DFT results

PBE0 predicts that SrLa2Ga2O7 (I4mm) has a theoretical energy gap of 5.5 eV.
r²SCAN+rVV10 predicts that tetragonal silver indium selenide has a magnetic moment per atom of 0.0 Bohr magnetons per atom.